Simulation summary

At the r2SCAN level, C on S's site next to interstitial H in 2H-MoS2 (P63/mmc) (2H polytype, at the measured lattice, charge -1, C3v symmetry, local vibrational mode: the highest of 5, mainly a stretch of C-H) shows an anharmonic fundamental frequency in the independent-mode approximation of 2963 1/cm, an anharmonic v = 0 → 2 transition wavenumber of 5794 1/cm, an anharmonic fundamental ν$_{01}$ after H → D isotopic substitution of 2206 1/cm, an anharmonic H/D frequency ratio of 1.343 and a (ν$_{anh}$ − ν$_{harm}$)/ν$_{harm}$ of -4.2 %.